{"formula": "diamond(111) that is otherwise H-covered", "case": "reaction SiH3* → SiH2* + H* (decomposition of an adsorbed fragment; the group's H moves to a surface C atom that is two bonds from its site) at two neighbouring top atoms (C-SiH3 and bare C), simulation cell of area 0.88 nm²", "xc": "r²SCAN+rVV10", "saddle-point distance R(H···C) of the bond formed in the reaction [angstrom]": 1.58, "saddle-point distance R(Si···H) of the bond broken in the reaction [angstrom]": 1.68, "lower bound for the imaginary frequency ν‡ at the saddle point [cm^-1]": 1351}
{"formula": "Al(111) clean surface", "case": "reaction Me* + H* → CH4 (ligand's removal by adsorbed hydrogen; following CH4 → Me* + H*), surface supercell of 1.10 nm²", "xc": "r²SCAN+rVV10", "TS distance between the H and C atoms that become bonded [angstrom]": 1.57, "TS bond length of the shorter of the two H–Al bonds that are cleaved [angstrom]": 2.15, "R(H-Al) in the transition-state geometry, longer of the two bonds broken [angstrom]": 2.20, "R(C-Al) in the transition-state geometry, bond broken [angstrom]": 2.20, "lower bound on the imaginary vibrational wavenumber of the transition state [cm^-1]": 1346}
{"formula": "otherwise H-covered InN(0001)", "case": "reaction N2H4(g) + CH3* → N2H3* + CH4(g) (exchange with a surface group; the molecule's H atom bonds to the surface group's C atom, and the rest of the molecule stays on the surface) at a surface In atom, H on three top atoms in four, a neighbouring In bears H, 1.30 nm² cell", "xc": "r²SCAN+rVV10", "TS distance between the H and C atoms that become bonded [angstrom]": 1.33, "R(N-H) in the transition-state geometry, bond broken [angstrom]": 1.47, "R(In-C) in the transition-state geometry, bond broken [angstrom]": 2.39, "lower bound on the imaginary vibrational wavenumber of the transition state [cm^-1]": 1175}